Relaxed structures from a DFT study of these cases:
- a Si vacancy with added H near the interface of nitrided SiO2 on 4H-SiC(11-20)
- a Si vacancy near the interface of nitrided SiO2 on 4H-SiC(11-20)

They can include metastable forms and reference structures, such as a clean host or a free molecule. Learned potentials proposed many of the starting structures, and made any amorphous part.

A periodic cell (C68H5N12O60Si106, charge -1, net moment 2 μB), relaxed in HSE06:
251
Lattice="10.6618 0 0 0 10.0772 0 0.2082 1.0451 27.3764" pbc="T T T"
Si 2.632 0.169 0.618
C 2.721 2.132 0.58
Si 8.011 0.406 0.744
Si 0.947 2.883 0.659
Si 9.95 5.388 0.698
Si 6.198 7.817 0.73
C 6.3 9.691 0.716
Si 6.26 2.854 0.805
Si 4.589 5.285 0.801
Si 0.938 7.843 0.789
N 7.845 2.153 0.927
N 0.873 4.644 0.868
N 6.209 4.605 0.915
N 4.628 7.036 0.922
N 10.014 7.136 0.914
N 1.005 9.605 0.866
C 0.037 2.128 2.144
C 8.932 4.669 2.133
C 3.618 9.659 2.137
Si 0.074 0.239 2.186
Si 5.374 0.264 2.215
Si 3.578 2.745 2.219
Si 8.907 2.778 2.193
C 3.579 4.642 2.233
Si 1.816 5.273 2.219
Si 7.162 5.284 2.215
C 1.877 7.154 2.23
C 7.207 7.171 2.161
Si 3.648 7.752 2.223
Si 8.982 7.799 2.195
C 8.962 9.701 2.164
C 5.341 2.146 2.259
Si 2.717 0.219 3.721
Si 8.067 0.249 3.745
C 2.688 2.118 3.734
Si 0.914 2.752 3.735
Si 9.82 5.284 3.738
Si 6.299 7.799 3.742
C 0.936 9.688 3.747
C 6.285 9.692 3.734
C 8.06 2.152 3.759
Si 6.268 2.768 3.776
C 0.932 4.646 3.756
C 6.283 4.662 3.767
Si 4.493 5.275 3.775
C 4.519 7.176 3.772
C 9.831 7.185 3.756
Si 0.957 7.795 3.764
Si 0.057 0.241 5.292
Si 5.392 0.241 5.28
C 0.045 2.134 5.278
C 5.377 2.136 5.291
Si 3.596 2.752 5.284
Si 8.935 2.763 5.3
C 3.602 4.642 5.293
C 8.937 4.653 5.277
Si 1.825 5.275 5.294
Si 7.163 5.285 5.301
C 1.842 7.172 5.288
C 7.176 7.179 5.274
Si 3.619 7.798 5.298
Si 8.949 7.801 5.295
C 3.612 9.687 5.265
C 8.943 9.69 5.28
C 2.712 2.135 6.818
C 8.044 2.139 6.829
Si 0.937 2.758 6.823
Si 6.267 2.764 6.83
C 0.94 4.647 6.822
C 6.274 4.653 6.827
Si 4.497 5.279 6.832
Si 9.828 5.283 6.825
C 4.505 7.175 6.822
C 9.836 7.176 6.82
Si 0.95 7.798 6.825
Si 6.279 7.802 6.814
C 0.945 9.687 6.824
C 6.275 9.69 6.808
Si 2.72 10.318 6.819
Si 8.052 10.321 6.825
C 5.377 2.137 8.346
C 1.844 7.174 8.343
C 7.167 7.181 8.333
C 3.61 9.69 8.349
C 10.709 2.135 8.352
Si 3.604 2.761 8.365
Si 8.932 2.76 8.374
C 3.607 4.65 8.356
C 8.937 4.649 8.356
Si 1.832 5.28 8.361
Si 7.163 5.289 8.369
Si 3.618 7.8 8.364
Si 8.942 7.798 8.361
C 8.942 9.688 8.354
Si 5.388 10.321 8.352
Si 10.716 10.318 8.373
C 2.708 2.136 9.897
C 8.041 2.134 9.905
Si 0.933 2.755 9.897
Si 6.261 2.764 9.888
C 0.939 4.643 9.886
C 6.274 4.647 9.89
Si 4.505 5.283 9.896
Si 9.823 5.279 9.902
C 4.512 7.179 9.889
C 9.85 7.173 9.875
Si 0.956 7.797 9.879
Si 6.282 7.812 9.894
C 0.948 9.686 9.909
C 6.277 9.694 9.867
Si 2.723 10.319 9.902
Si 8.052 10.316 9.903
C 7.277 7.114 11.267
C 10.71 2.125 11.425
C 5.371 2.16 11.398
Si 3.597 2.767 11.44
C 8.932 4.629 11.439
C 3.62 4.651 11.416
Si 1.843 5.274 11.415
Si 7.155 5.28 11.442
C 1.849 7.179 11.386
Si 3.64 7.811 11.434
Si 8.974 7.807 11.429
C 3.609 9.704 11.431
C 8.948 9.692 11.431
Si 5.408 10.318 11.42
Si 8.924 2.739 11.462
Si 10.719 10.306 11.468
Si 9.853 5.28 12.943
C 9.907 7.165 12.939
Si 1.009 7.785 12.95
C 6.285 9.812 12.917
C 2.671 2.145 13.017
C 8.036 2.126 13.031
Si 0.9 2.719 12.99
Si 6.25 2.752 12.967
C 0.941 4.625 12.955
C 6.276 4.661 13.012
Si 4.491 5.291 12.978
C 4.392 7.13 12.983
Si 2.714 10.338 12.981
Si 8.042 10.268 12.997
C 0.959 9.674 13.059
H 6.699 7.576 13.947
N 2.013 7.109 14.231
N 10.591 1.996 14.301
N 5.22 2.16 14.255
N 3.5 4.618 14.292
N 9.023 9.565 14.334
Si 5.357 10.455 14.326
Si 3.649 2.875 14.448
Si 1.903 5.369 14.381
N 7.428 7.063 14.439
Si 8.986 7.803 14.437
Si 9.012 2.757 14.511
C 9.029 4.654 14.539
Si 7.265 5.343 14.473
Si 3.597 7.847 14.463
C 3.648 9.705 14.465
Si 10.601 10.324 14.537
H 3.135 10.075 15.36
O 6.321 10.125 15.581
O 0.96 5.119 15.709
O 9.77 7.109 15.72
H 8.446 2.262 15.786
O 6.473 4.831 15.799
Si 10.03 5.494 15.886
O 4.17 7.341 15.902
O 3.133 2.526 15.979
O 0.444 9.915 16.073
O 4.158 4.673 17.12
Si 6.39 10.012 17.149
Si 5.744 5.022 17.201
Si 3.335 3.315 17.388
O 9.58 5.068 17.39
Si 4.653 7.583 17.412
O 5.157 9.099 17.644
O 7.773 9.343 17.587
O 5.851 6.543 17.722
Si 0.54 9.965 17.697
O 6.416 1.397 17.792
O 0.431 1.429 18.143
O 1.914 3.575 18.088
O 6.393 3.995 18.263
O 1.948 9.393 18.257
O 4.215 2.489 18.484
O 3.459 7.32 18.475
O 10.077 9.164 18.565
Si 5.818 2.558 18.704
Si 0.958 2.663 19.012
Si 9.891 5.02 18.964
Si 8.526 9.293 19
O 0.455 6.024 19.325
Si 2.753 8.487 19.331
O 10.324 3.533 19.425
O 7.907 8.03 19.797
O 8.636 5.497 19.884
O 8.257 10.588 19.95
O 3.928 9.315 20.068
O 6.283 2.326 20.221
O 1.807 2.184 20.301
O 1.803 7.886 20.501
Si 0.672 6.772 20.742
Si 8.447 6.861 20.752
Si 7.194 1.211 20.953
O 9.913 7.386 21.23
Si 4.554 9.783 21.471
O 6.136 10.156 21.458
O 3.736 1.037 21.847
Si 2.351 1.843 21.761
O 1.04 5.706 21.913
O 7.477 6.619 22.016
O 8.042 1.977 22.11
O 1.177 0.986 22.489
O 4.309 8.593 22.539
O 2.668 3.164 22.647
O 9.678 4.121 22.662
O 7.002 4.23 22.944
Si 8.318 3.281 23.035
Si 0.182 5.156 23.173
Si 6.85 5.81 23.282
O 5.315 6.322 23.547
Si 4.94 7.894 23.843
O 10.192 6.367 23.993
O 6.391 8.538 24.073
Si 1.023 10.854 24.082
Si 2.324 3.394 24.208
O 1.205 4.538 24.248
O 1.901 9.595 24.54
O 10.136 10.736 24.453
O 8.568 2.783 24.561
O 7.7 5.996 24.657
O 1.655 2.064 24.831
O 7.562 10.521 25.023
O 3.599 3.754 25.112
Si 9.103 6.665 25.126
O 3.999 8.233 25.129
O 8.885 8.262 25.059
Si 8.888 1.34 25.202
Si 7.431 8.936 25.213
Si 2.845 9.179 25.781
Si 4.042 3.997 26.644
O 9.537 6.134 26.59
O 6.907 8.409 26.637
O 3.387 10.493 26.626
O 9.154 1.336 26.786
O 5.592 3.478 26.849
H 0.42 3.622 26.795
O 1.886 8.376 26.805
O 4.115 5.622 26.866
H 5.97 11.082 27.203

A periodic cell (C68H5N12O60Si106, charge -1, net moment 2 μB), relaxed in HSE06:
251
Lattice="10.6618 0 0 0 10.0772 0 0.2082 1.0451 27.3764" pbc="T T T"
Si 2.631 0.167 0.618
C 2.72 2.129 0.581
Si 8.011 0.404 0.744
Si 0.946 2.881 0.659
Si 9.949 5.386 0.697
Si 6.197 7.815 0.73
C 6.3 9.689 0.718
Si 6.259 2.851 0.805
Si 4.588 5.282 0.801
Si 0.938 7.84 0.788
N 7.844 2.15 0.929
N 0.872 4.642 0.868
N 6.208 4.602 0.916
N 4.627 7.033 0.923
N 10.014 7.134 0.914
N 1.004 9.602 0.867
C 0.036 2.125 2.144
C 8.931 4.666 2.133
C 3.617 9.656 2.138
Si 0.073 0.236 2.186
Si 5.373 0.261 2.216
Si 3.577 2.742 2.219
Si 8.906 2.775 2.193
C 3.578 4.639 2.234
Si 1.815 5.27 2.219
Si 7.162 5.281 2.215
C 1.876 7.151 2.229
C 7.207 7.168 2.162
Si 3.647 7.749 2.223
Si 8.981 7.796 2.195
C 8.961 9.699 2.165
C 5.34 2.143 2.26
Si 2.716 0.216 3.722
Si 8.066 0.246 3.745
C 2.687 2.115 3.735
Si 0.913 2.749 3.735
Si 9.819 5.281 3.737
Si 6.298 7.796 3.742
C 0.936 9.684 3.747
C 6.284 9.688 3.735
C 8.059 2.149 3.759
Si 6.267 2.765 3.776
C 0.931 4.642 3.756
C 6.282 4.659 3.767
Si 4.492 5.272 3.775
C 4.518 7.173 3.773
C 9.83 7.182 3.756
Si 0.956 7.791 3.764
Si 0.056 0.237 5.292
Si 5.391 0.238 5.281
C 0.044 2.131 5.279
C 5.376 2.132 5.292
Si 3.595 2.748 5.284
Si 8.934 2.76 5.3
C 3.601 4.638 5.293
C 8.936 4.649 5.277
Si 1.824 5.271 5.294
Si 7.162 5.281 5.3
C 1.84 7.168 5.288
C 7.176 7.175 5.275
Si 3.618 7.794 5.297
Si 8.948 7.798 5.294
C 3.611 9.683 5.266
C 8.942 9.687 5.281
C 2.711 2.13 6.819
C 8.043 2.135 6.829
Si 0.935 2.755 6.823
Si 6.266 2.759 6.83
C 0.938 4.643 6.822
C 6.272 4.648 6.826
Si 4.495 5.274 6.831
Si 9.827 5.279 6.825
C 4.504 7.17 6.823
C 9.834 7.172 6.819
Si 0.948 7.794 6.824
Si 6.278 7.798 6.813
C 0.944 9.683 6.825
C 6.274 9.685 6.81
Si 2.718 10.314 6.819
Si 8.051 10.318 6.826
C 5.376 2.132 8.349
C 1.843 7.169 8.341
C 7.166 7.176 8.333
C 10.708 2.13 8.353
Si 3.602 2.756 8.366
Si 8.932 2.756 8.374
C 3.605 4.645 8.356
C 8.936 4.646 8.355
Si 1.829 5.275 8.361
Si 7.161 5.282 8.367
Si 3.615 7.795 8.362
Si 8.943 7.794 8.361
C 3.608 9.685 8.351
C 8.94 9.684 8.356
Si 5.385 10.318 8.351
Si 10.715 10.314 8.374
C 2.707 2.13 9.899
C 8.04 2.13 9.905
Si 0.93 2.751 9.9
Si 6.263 2.762 9.887
C 0.936 4.639 9.884
C 6.272 4.641 9.886
Si 4.503 5.274 9.896
Si 9.821 5.274 9.904
C 4.51 7.173 9.89
C 9.848 7.17 9.872
Si 0.952 7.792 9.877
Si 6.276 7.808 9.884
C 0.945 9.682 9.911
C 6.274 9.691 9.874
Si 2.718 10.314 9.902
Si 8.054 10.313 9.906
C 7.294 7.098 11.242
C 10.707 2.12 11.427
C 5.376 2.159 11.407
Si 3.591 2.763 11.444
C 3.615 4.644 11.414
C 8.933 4.624 11.438
Si 1.836 5.267 11.416
Si 7.157 5.268 11.443
C 1.842 7.174 11.383
Si 3.619 7.804 11.424
Si 8.988 7.799 11.441
C 3.61 9.699 11.435
C 8.942 9.689 11.438
Si 5.392 10.342 11.404
Si 8.923 2.74 11.464
Si 10.718 10.302 11.474
C 9.912 7.165 12.936
C 6.279 9.809 12.938
C 2.668 2.14 13.021
C 8.025 2.133 13.031
Si 0.893 2.717 12.996
Si 6.254 2.789 12.969
C 0.938 4.622 12.953
C 6.269 4.674 13.001
Si 4.484 5.274 12.981
Si 9.846 5.283 12.953
C 4.343 7.109 12.987
Si 1 7.782 12.953
Si 2.71 10.334 12.989
Si 8.074 10.296 13.018
H 6.232 8.718 13.075
C 0.96 9.671 13.063
N 5.218 2.175 14.246
N 2.019 7.106 14.221
N 10.584 1.991 14.298
N 3.492 4.613 14.293
N 9.021 9.571 14.334
Si 1.895 5.366 14.383
N 7.394 7.101 14.357
Si 8.911 7.777 14.432
Si 5.344 10.501 14.366
Si 9.01 2.775 14.52
Si 3.639 2.878 14.452
C 9.027 4.655 14.534
Si 7.264 5.447 14.452
Si 3.595 7.841 14.486
C 3.657 9.704 14.472
Si 10.592 10.319 14.544
H 3.135 10.065 15.367
O 6.326 10.161 15.592
O 0.956 5.125 15.708
O 9.794 7.133 15.705
H 8.441 2.261 15.786
O 6.467 4.851 15.762
Si 10.02 5.518 15.875
O 4.139 7.335 15.926
O 3.145 2.518 15.985
O 0.452 9.918 16.075
O 4.17 4.673 17.11
Si 5.761 5.024 17.171
Si 6.4 10.007 17.159
Si 3.347 3.32 17.391
O 9.58 5.088 17.385
Si 4.66 7.574 17.424
O 5.165 9.092 17.638
O 7.785 9.341 17.588
O 5.861 6.537 17.722
Si 0.548 9.964 17.698
O 6.42 1.384 17.817
O 0.447 1.429 18.143
O 1.925 3.58 18.085
O 6.413 3.99 18.229
O 1.956 9.383 18.252
O 4.228 2.5 18.49
O 3.477 7.316 18.5
O 10.087 9.17 18.573
Si 5.832 2.568 18.703
Si 0.964 2.67 19.007
Si 9.895 5.03 18.955
Si 8.535 9.298 19.004
O 0.461 6.029 19.328
Si 2.759 8.488 19.336
O 10.328 3.54 19.412
O 7.913 8.039 19.803
O 8.642 5.502 19.884
O 8.264 10.596 19.95
O 3.927 9.331 20.068
O 6.302 2.353 20.223
O 1.808 2.196 20.301
O 1.807 7.892 20.508
Si 0.677 6.776 20.745
Si 8.453 6.865 20.751
Si 7.201 1.225 20.95
O 9.918 7.389 21.235
Si 4.557 9.797 21.469
O 6.137 10.174 21.452
Si 2.351 1.851 21.76
O 3.737 1.049 21.852
O 1.045 5.711 21.918
O 7.481 6.622 22.016
O 8.049 1.981 22.114
O 1.178 0.991 22.488
O 4.316 8.605 22.536
O 2.663 3.173 22.649
O 9.681 4.127 22.668
O 7.004 4.233 22.947
Si 8.322 3.285 23.038
Si 0.185 5.163 23.176
Si 6.852 5.814 23.28
O 5.317 6.329 23.544
Si 4.943 7.901 23.838
O 10.194 6.373 23.996
O 6.394 8.543 24.073
Si 1.022 10.857 24.08
Si 2.321 3.398 24.21
O 1.206 4.545 24.256
O 1.899 9.598 24.54
O 10.136 10.738 24.453
O 8.57 2.787 24.566
O 7.7 6.002 24.657
O 1.652 2.067 24.832
O 7.562 10.525 25.029
O 3.599 3.753 25.113
Si 9.103 6.668 25.126
O 4 8.237 25.125
O 8.887 8.266 25.065
Si 8.889 1.343 25.203
Si 7.432 8.938 25.214
Si 2.845 9.18 25.778
Si 4.042 3.995 26.644
O 9.535 6.133 26.591
O 6.905 8.408 26.637
O 3.387 10.493 26.627
O 9.156 1.336 26.788
H 0.419 3.619 26.796
O 1.888 8.375 26.804
O 5.591 3.475 26.851
O 4.114 5.62 26.867
H 5.97 11.079 27.204

A periodic cell (C68H5N12O60Si106, charge -2, net moment 1 μB), relaxed in HSE06:
251
Lattice="10.6618 0 0 0 10.0772 0 0.2082 1.0451 27.3764" pbc="T T T"
Si 2.633 0.169 0.621
C 2.72 2.132 0.581
Si 8.011 0.407 0.747
Si 0.947 2.884 0.662
Si 9.95 5.389 0.702
Si 6.199 7.817 0.733
C 6.301 9.691 0.717
Si 6.26 2.854 0.808
Si 4.589 5.285 0.805
Si 0.939 7.843 0.792
N 7.845 2.154 0.927
N 0.874 4.645 0.868
N 6.21 4.605 0.915
N 4.628 7.037 0.921
N 10.015 7.137 0.913
N 1.005 9.605 0.865
C 0.036 2.128 2.144
C 8.932 4.669 2.133
C 3.618 9.659 2.137
Si 0.075 0.239 2.19
Si 5.375 0.264 2.219
Si 3.578 2.745 2.223
Si 8.906 2.778 2.196
C 3.579 4.642 2.234
Si 1.815 5.273 2.224
Si 7.162 5.284 2.218
C 1.878 7.154 2.23
C 7.208 7.171 2.161
Si 3.649 7.752 2.227
Si 8.983 7.799 2.199
C 8.962 9.702 2.164
C 5.341 2.146 2.258
Si 2.717 0.219 3.726
Si 8.067 0.25 3.75
C 2.687 2.118 3.734
Si 0.913 2.752 3.739
Si 9.82 5.285 3.743
Si 6.3 7.8 3.746
C 0.936 9.688 3.746
C 6.285 9.692 3.733
C 8.059 2.152 3.758
Si 6.268 2.768 3.779
C 0.932 4.646 3.756
C 6.283 4.662 3.767
Si 4.493 5.276 3.78
C 4.519 7.176 3.773
C 9.832 7.186 3.756
Si 0.958 7.795 3.769
Si 0.057 0.24 5.298
Si 5.392 0.242 5.285
C 0.044 2.134 5.277
C 5.376 2.136 5.288
Si 3.595 2.752 5.289
Si 8.934 2.763 5.306
C 3.602 4.642 5.293
C 8.937 4.653 5.276
Si 1.825 5.274 5.3
Si 7.163 5.286 5.306
C 1.842 7.172 5.288
C 7.177 7.179 5.272
Si 3.62 7.798 5.304
Si 8.95 7.802 5.3
C 3.612 9.687 5.264
C 8.943 9.691 5.279
C 2.71 2.134 6.816
C 8.043 2.139 6.827
Si 0.935 2.758 6.829
Si 6.266 2.764 6.834
C 0.939 4.646 6.822
C 6.273 4.653 6.825
Si 4.497 5.279 6.839
Si 9.827 5.282 6.832
C 4.505 7.175 6.823
C 9.836 7.176 6.819
Si 0.95 7.797 6.833
Si 6.28 7.803 6.819
C 0.945 9.687 6.824
C 6.275 9.69 6.805
Si 2.72 10.318 6.825
Si 8.051 10.321 6.832
C 5.375 2.137 8.341
C 1.845 7.173 8.343
C 7.168 7.181 8.33
C 3.61 9.689 8.348
C 10.707 2.133 8.35
Si 3.603 2.76 8.371
Si 8.93 2.759 8.383
C 3.605 4.649 8.356
C 8.936 4.649 8.355
Si 1.83 5.279 8.369
Si 7.162 5.29 8.376
Si 3.618 7.8 8.373
Si 8.944 7.799 8.369
C 8.942 9.688 8.353
Si 5.388 10.322 8.358
Si 10.715 10.316 8.381
C 2.705 2.134 9.894
C 8.038 2.133 9.905
Si 0.931 2.752 9.904
Si 6.257 2.767 9.892
C 0.935 4.641 9.884
C 6.273 4.648 9.884
Si 4.504 5.281 9.905
Si 9.82 5.279 9.911
C 4.51 7.178 9.892
C 9.851 7.173 9.873
Si 0.957 7.795 9.89
Si 6.279 7.818 9.895
C 0.948 9.684 9.908
C 6.276 9.696 9.863
Si 2.723 10.316 9.911
Si 8.051 10.315 9.914
C 7.29 7.098 11.24
C 10.709 2.119 11.422
C 5.362 2.17 11.384
Si 3.595 2.769 11.442
C 8.931 4.625 11.435
C 3.611 4.652 11.417
Si 1.836 5.27 11.423
C 1.849 7.174 11.391
Si 3.63 7.803 11.448
Si 8.976 7.805 11.446
C 3.61 9.699 11.43
C 8.946 9.689 11.43
Si 5.418 10.331 11.433
Si 8.923 2.738 11.474
Si 7.152 5.267 11.456
Si 10.713 10.301 11.475
C 9.898 7.162 12.938
C 6.292 9.843 12.899
C 2.668 2.139 13.012
C 8.047 2.133 13.032
Si 0.896 2.712 12.994
Si 6.254 2.747 12.969
C 0.933 4.618 12.951
C 6.272 4.653 13.008
Si 4.494 5.281 12.986
Si 9.841 5.281 12.954
C 4.478 7.14 12.987
H 5.513 7.506 13.009
Si 0.988 7.776 12.959
Si 2.713 10.329 12.984
Si 8.026 10.268 13.01
C 0.957 9.667 13.057
N 5.21 2.163 14.249
N 2.004 7.096 14.217
N 10.595 1.983 14.299
N 3.488 4.614 14.289
N 9.015 9.562 14.333
Si 5.371 10.448 14.296
Si 3.648 2.872 14.441
Si 1.891 5.363 14.381
N 7.404 7.063 14.439
Si 3.584 7.82 14.447
Si 8.897 7.771 14.446
Si 9.02 2.765 14.511
C 9.039 4.642 14.539
Si 7.272 5.417 14.469
C 3.658 9.684 14.453
Si 10.58 10.309 14.529
H 3.152 10.054 15.353
O 6.316 10.173 15.583
O 0.962 5.107 15.714
O 9.825 7.133 15.706
H 8.457 2.255 15.783
O 6.474 4.792 15.774
Si 10.028 5.517 15.866
O 4.121 7.319 15.905
O 3.125 2.52 15.976
O 0.445 9.918 16.074
O 4.162 4.665 17.117
Si 6.386 10.001 17.135
Si 5.756 5.006 17.166
Si 3.335 3.313 17.376
O 9.582 5.087 17.384
Si 4.654 7.561 17.391
O 5.158 9.077 17.627
O 7.772 9.336 17.585
O 5.853 6.524 17.706
Si 0.541 9.959 17.687
O 6.409 1.363 17.837
O 1.918 3.578 18.089
O 0.44 1.42 18.155
O 6.393 3.983 18.252
O 1.947 9.38 18.257
O 4.208 2.486 18.484
O 3.477 7.309 18.486
O 10.079 9.168 18.573
Si 5.811 2.555 18.7
Si 9.895 5.027 18.947
Si 0.958 2.667 19.003
Si 8.525 9.299 18.991
O 0.463 6.023 19.328
Si 2.763 8.479 19.32
O 10.324 3.538 19.418
O 7.913 8.042 19.808
O 8.647 5.502 19.887
O 8.257 10.594 19.95
O 3.928 9.321 20.064
O 6.275 2.342 20.229
O 1.8 2.199 20.307
O 1.818 7.882 20.505
Si 0.682 6.773 20.738
Si 8.459 6.866 20.746
Si 7.19 1.221 20.941
O 9.924 7.386 21.236
Si 4.554 9.789 21.461
O 6.134 10.166 21.459
O 3.732 1.038 21.85
Si 2.35 1.848 21.757
O 1.048 5.71 21.918
O 7.49 6.623 22.018
O 8.04 1.98 22.108
O 1.176 0.993 22.493
O 4.313 8.601 22.536
O 2.671 3.165 22.653
O 9.679 4.125 22.665
O 7.004 4.234 22.947
Si 8.319 3.282 23.029
Si 0.184 5.161 23.17
Si 6.856 5.816 23.277
O 5.32 6.329 23.543
Si 4.942 7.901 23.837
O 10.195 6.369 23.997
O 6.393 8.543 24.074
Si 1.024 10.857 24.083
Si 2.323 3.396 24.211
O 1.203 4.539 24.251
O 1.901 9.598 24.541
O 10.138 10.738 24.457
O 8.569 2.784 24.558
O 7.701 6.001 24.658
O 1.655 2.066 24.837
O 7.564 10.524 25.024
O 3.598 3.758 25.115
Si 9.104 6.666 25.127
O 4 8.237 25.125
O 8.886 8.264 25.062
Si 8.888 1.344 25.202
Si 7.432 8.938 25.215
Si 2.847 9.181 25.782
Si 4.041 3.998 26.648
O 9.538 6.136 26.592
O 6.907 8.411 26.637
O 3.388 10.495 26.626
O 9.153 1.341 26.786
O 5.592 3.479 26.849
H 0.423 3.624 26.796
O 1.888 8.377 26.805
O 4.115 5.623 26.868
H 5.971 11.082 27.203
